First-principles data

r2SCAN meta-GGA run on Al2S3 [I4_1/amd] finished: formation energy = -1.24 eV per atom [experimental value: Al2S3 (P61): formation enthalpy -172.9 kcal/mol (298 K, combustion microbomb calorimetry)]
r²SCAN+U run on TaVO5 [Cc] finished: formation energy = -2.76 eV per atom
r2SCAN meta-GGA run on TlBaLaSc2Se2S4 [Cc] finished: formation energy = -2.02 eV per atom
r2SCAN meta-GGA run on NaBO2 [R-3m] finished: formation energy = -2.27 eV per atom [experimental value: NaBO2 (R-3c): formation enthalpy -977 kJ/mol (298 K)]